Computed values

Compound	Symmetry	Method	Result
Ca1 Ge1 O5 Ti1	C2/c, No. 15	r2SCAN	quadrupole coupling size (Ti) 46.6 MHz; highest NQR line (Ti) 9.82 MHz; field gradient Vzz (Ge) 2.28 ×10²¹ V/m²; field gradient's asymmetry (Ge) 0.49; quadrupole coupling size (Ge) 10.8 MHz; highest NQR line (Ge) 1.77 MHz
SrBi3CuS6	Pmc21	r2SCAN	quadrupole coupling size (Cu) 23.3 MHz; highest NQR line (Cu) 11.6 MHz
SrIrAl4Si2	P4/mmm	r2SCAN	quadrupole coupling size (Al) 10.2 MHz; highest NQR line (Al) 2.78 MHz; field gradient Vzz (Si) 1.53 ×10²¹ V/m²; field gradient's asymmetry (Si) 0.00
Ba2NbF8	Cm	r2SCAN	quadrupole coupling size (Nb) 131 MHz; highest NQR line (Nb) 20.6 MHz